Within r2SCAN-D4//ωB97X-D3(BJ), the gas-phase addition WOCl4 + HF → W(OH)Cl4F (remark: not checked against measurements) is found to have an activation enthalpy at 298 K (from separated reactants, singlet path) of 52.1 kJ/mol.

the gas-phase oxidative addition of PH₃ to PtCl₂(CO)₂ to form PtH(PH₂)Cl₂(CO)₂ was studied in PBE0-D3(BJ)//ωB97X-D3(BJ) (remark: the same calculation in ωB97M-V missed its lab check on activation energies), where its activation enthalpy at 298 K (from separated reactants, singlet path) equals 129.2 kJ/mol.

the gas-phase formation of MoH(O)₂Cl and GeH₃Cl from MoO₂Cl₂ and GeH₄ via ligand exchange was studied in ωB97M-V//ωB97X-D3(BJ) (remark: not checked against measurements), where its activation enthalpy at 298 K (from separated reactants, singlet path) equals 119.7 kJ/mol.

the gas-phase abstraction by OH from Ni(tmeda)Cl₂, giving Ni(CH₃N(CH₂)CH₂CH₂N(CH₃)CH₃)Cl₂ and H₂O (tmeda: tetramethylethylenediamine) was studied in ωB97M-V//ωB97X-D3(BJ) (ωB97X-V for some structures) (remark: this method missed its lab check on activation energies; spin-contaminated), where its activation enthalpy at 298 K (from separated reactants, doublet path) equals 35.3 kJ/mol.